DFT results

At the LDA level, LiCaGa2 in F-43m (on the lattice of LiCaPb2) shows a density of electronic states g(E) within roughly 0.2 eV on either side of the Fermi level of 0.691 states/eV per atom and an average vF of 5.586 10⁵ m/s.

According to r2SCAN, cubic Pt3Ti in Pm-3m, #221 (in the unit cell of TiCo3) (remark: doubtful) has a density of electronic states g(E) within roughly 0.2 eV on either side of the Fermi level of 0.336 states/eV per atom.

At the PBEsol level, hexagonal C2NbSi in P6_3mc, #186 shows a density of electronic states g(E) within roughly 0.2 eV on either side of the Fermi level of 0.419 states/eV per atom.

According to WC, HfZr2Al in Fm-3m (on the lattice of HfZr2Ga) has a density of electronic states g(E) within roughly 0.2 eV on either side of the Fermi level of 1.367 states/eV per atom and an average vF of 2.597 10⁵ m/s.

According to PBEsol, hexagonal Co3Cu5 in P-6m2, #187 has a density of electronic states g(E) within roughly 0.2 eV on either side of the Fermi level of 1.216 states/eV per atom, a spin polarisation in the vicinity of the Fermi level of -74.59 % and a largest local spin magnetic moment μ_spin of 1.591 μB.

At the PBE level, cubic ordered Si0.5Sn0.5 in Fm-3m, #225 shows a density of electronic states g(E) within roughly 0.2 eV on either side of the Fermi level of 0.546 states/eV per atom, an average vF of 12.74 10⁵ m/s and a ΔE relative to R-3m of 108.3 meV atom⁻¹.

At the LDA level, AuCoPtSn in F-43m shows a density of electronic states g(E) within roughly 0.2 eV on either side of the Fermi level of 1.523 states/eV per atom, an average vF of 2.301 10⁵ m/s, a spin polarisation in the vicinity of the Fermi level of -71.28 % and a largest local spin magnetic moment μ_spin of 1.483 μB.

According to PBE, orthorhombic Ge2HfSi2Ti in F222, #22 has a density of electronic states g(E) within roughly 0.2 eV on either side of the Fermi level of 0.357 states/eV per atom, a G_VRH of 93.57 GPa and a Hill-averaged Young's modulus of 224.5 GPa.

According to r2SCAN+rVV10, orthorhombic In3Ni in Immm, #71 has a density of electronic states g(E) within roughly 0.2 eV on either side of the Fermi level of 0.409 states/eV per atom.

At the PW91 level, tetragonal Cd7Sn in P4/mmm, #123 ([001]–[100] shear strain: +4.5%) shows a density of electronic states g(E) within roughly 0.2 eV on either side of the Fermi level of 0.368 states/eV per atom.

According to PW91, monoclinic Co2Ge4PdPt in Pm, #6 has a density of electronic states g(E) within roughly 0.2 eV on either side of the Fermi level of 0.331 states/eV per atom.

According to PBEsol, FeB-type TiSi in Pnma (+1% uniaxial strain along [010], other dimensions held) has a density of electronic states g(E) within roughly 0.2 eV on either side of the Fermi level of 0.293 states/eV per atom, a strain-induced change in total energy of 1.237 meV atom⁻¹ and a uniaxial tensile stress (negative in compression) of 2.781 GPa.

At the WC level, a sheet of NiO (+2.4% in-plane uniaxial strain perpendicular to the shortest lattice vector, other dimensions fixed) shows a density of electronic states g(E) within roughly 0.2 eV on either side of the Fermi level of 0.680 states/eV per atom, a spin polarisation in the vicinity of the Fermi level of -42.22 % and a largest local spin magnetic moment μ_spin of 0.883 μB.

At the PBEsol level, tetragonal Bi6NaY in P4/mmm, #123 (+0.75% strain applied along the [001] axis) shows a density of electronic states g(E) within roughly 0.2 eV on either side of the Fermi level of 0.481 states/eV per atom, a strain-induced change in total energy of 0.051 meV atom⁻¹ and a uniaxial tensile stress (negative in compression) of 0.144 GPa.

According to PBE, hexagonal ordered FeS0.5Se0.5 in P-6m2, #187 has a density of electronic states g(E) within roughly 0.2 eV on either side of the Fermi level of 1.090 states/eV per atom.

According to PBE, orthorhombic AgMo in Cmmm, #65 (ε_biax = +2% in the (100) plane) has a density of electronic states g(E) within roughly 0.2 eV on either side of the Fermi level of 0.712 states/eV per atom, an average vF of 5.469 10⁵ m/s, a strain-induced change in total energy of 1.698 meV atom⁻¹ and an average in-plane stress (tensile positive) of 0.916 GPa.

At the PBE level, tetragonal Co2Fe3Ni in P4/mmm, #123 (ε_biax = -0.5% in the (100) plane) shows a density of electronic states g(E) within roughly 0.2 eV on either side of the Fermi level of 1.034 states/eV per atom, a spin polarisation in the vicinity of the Fermi level of -71.63 %, a largest local spin magnetic moment μ_spin of 2.788 μB, a strain-induced change in total energy of 0.157 meV atom⁻¹ and an average in-plane stress (tensile positive) of -0.341 GPa.

At the WC level, rhombohedral Sb in R-3m, #166 (remark: doubtful: the k-mesh, or the interpolation on it, may be too coarse) shows a density of electronic states g(E) within roughly 0.2 eV on either side of the Fermi level of 0.071 states/eV per atom.

According to PBEsol, monoclinic Mo4Re in C2/m, #12 (ε_biax = -1% in the (001) plane) has a density of electronic states g(E) within roughly 0.2 eV on either side of the Fermi level of 0.810 states/eV per atom and an average in-plane stress (tensile positive) of -4.849 GPa.

According to r2SCAN+rVV10, tetragonal N2Se2VW in P4/mmm, #123 (+3% biaxial strain in (001), no Poisson relaxation) (remark: doubtful: the average over energy may be far from the value at the Fermi level itself, and can even change the other way) has a density of electronic states g(E) within roughly 0.2 eV on either side of the Fermi level of 0.408 states/eV per atom and a spin polarisation in the vicinity of the Fermi level of 8.75 %.

According to PBEsol, orthorhombic FeNi6Pt in Pmm2, #25 (ε_biax = +0.5% in the (001) plane) has a density of electronic states g(E) within roughly 0.2 eV on either side of the Fermi level of 1.267 states/eV per atom, a spin polarisation in the vicinity of the Fermi level of -69.46 %, a largest local spin magnetic moment μ_spin of 2.865 μB, a strain-induced change in total energy of 0.646 meV atom⁻¹ and an average in-plane stress (tensile positive) of 1.791 GPa.

According to AM05, hexagonal AuNiSn2 in P-6m2, #187 (ε_biax = -1.2% in the (0001) plane) has a density of electronic states g(E) within roughly 0.2 eV on either side of the Fermi level of 0.372 states/eV per atom, a strain-induced change in total energy of 2.449 meV atom⁻¹ and an average in-plane stress (tensile positive) of -1.929 GPa.

According to PBEsol, orthorhombic CrO4V in Cmmm, #65 has a density of electronic states g(E) within roughly 0.2 eV on either side of the Fermi level of 0.350 states/eV per atom, a spin polarisation in the vicinity of the Fermi level of 92.17 % and a largest local spin magnetic moment μ_spin of 2.247 μB. Experimentally, CrO4V (Cmcm) has an ordered moment of 2.1 μB (for Cr, 4.2 K).

At the PBE level, orthorhombic MoSi4TaTi2 in Pmm2, #25 shows a density of electronic states g(E) within roughly 0.2 eV on either side of the Fermi level of 0.435 states/eV per atom.